a free-standing (111) film of 5 cation layers cut from polar orthorhombic (Pca21) HfO2, polar axis c, 1×2 cell, with 1 × (F⁻ added on the positive face and O replaced by F on the negative face) per 90 Å² cell
functional: r2SCAN+rVV10
remark: not checked against measurements; the k-mesh can miss a band edge
bulk-referenced electron affinity (positive polarization face): 2.24 eV
Eea relative to the bulk conduction-band edge (negatively polarised face): 2.95 eV

cubic titanium mononitride in Fm3̄m, #225, type-B close-packed step edge with a triangular microfacet on the N-terminated (111) face, stepped (332) surface, 13.8 Å terraces separated by unreconstructed monolayer-high steps, edge termination favored by PBEsol at the middle of the chemical potential range, least coordinated site N with 3 neighbors, 0.67 N atoms per period short of the bulk-plus-terrace count
functional: DFT-PBEsol
remark: the same calculation in r2SCAN+rVV10 missed its lab check; the unreconstructed terrace may be unstable against steps
formation energy per step period at the center of the chemical potential range bounded by the pure elements: -709 meV
step formation energy β per unit length (chemical potentials halfway between the elemental limits): -238.3 meV/Å
formation energy per step period at the chemical potential of elemental titanium: -2005 meV
formation energy per step period at the chemical potential of elemental nitrogen: 586 meV

amorphous Si₃N₄ with surface densities of 4.3 NH₂ and 4.3 NH per nm², reaction [C2H3O2]* + HfCp(NMe2)3 → NMe2* + [C2H3O2]Hf(C5H5)(NMe2)2 (HfCp(NMe2)3 = (cyclopentadienyl)tris(dimethylamido)hafnium) at a full inhibitor layer of acetic acid (bound by AcOH + NH2* → C2H3O2* + NH3; 4.3 per nm²), 1.16 nm² periodic slab model
functional: rev-vdW-DF2//r2SCAN+rVV10
remark: not checked against measurements; its edge-sharing tetrahedra may be unusually reactive; one patch of a glass that a learned potential made; the slab has a lower form
ΔE_rxn (separated reactants → adsorbed products): -0.94 eV
reaction energy to the fully separated products, referenced to the separated reactants: -0.67 eV

polar orthorhombic (space group No. 29) HfO₂ co-substituted with Al (6.25% of cation sites) and Si (3.12% of cation sites) plus compensating O-site vacancies (1.56% of O sites), cell and ions relaxed to zero stress, single Hf₂₉Al₂SiO₆₃ SQS cell
functional: r2SCAN+rVV10
remark: not checked against measurements
mean optical dielectric constant: 4.59

first transition state in the aqueous cleavage of the Si-O bond of Si(CH3)(OH)2-OSiH3 (a cluster model of a low-k organosilicate) by H2F3⁻, 3 further explicit waters, etchant at 1 mol/L, associative path; at this point: Si-F forms and H transfer
functional: ωB97M-V/SMD//B3LYP-D4
Si-O Wiberg bond order (bond to the leaving group): 0.71
intrinsic atomic orbital (IAO) charge on the Si center: 1.81 e
IAO-derived partial atomic charge on the O being displaced: -1.01 e
Wiberg bond index (WBI) for the incipient Si–F bond: 0.23

single Pd atom adsorbed on a suspended h-BN monolayer
functional: rev-vdW-DF2
remark: such values missed their lab check
(0/+1) thermodynamic transition level above the valence band edge: -0.27 eV
ε(+1/0) − E_vac: -6.24 eV

monoclinic ordered Hf₀.₅Zr₀.₅O₂ in P2₁, #4, Cu-on-Hf substitution (Cu(Hf)), ordered alloy
functional: DFT-HSE06
remark: less sure for a partly filled d or f shell; the carriers may be the host's own; a charge may not be stable; the host's gap may be too narrow; this method missed its lab check
(+1/+3) thermodynamic transition level above the valence band edge: 0.68 eV
(+1/+3) thermodynamic transition level below the conduction band edge: 5.07 eV

Ru(0001) precovered with one monolayer of H in threefold fcc hollows, reaction MoO2Cl2 → MoO2Cl* + Cl*, 1.01 nm² periodic slab model
functional: r2SCAN+rVV10
remark: not checked against measurements
reaction energy from the separated reactants to the adsorbed products, with the surface annealed: -0.41 eV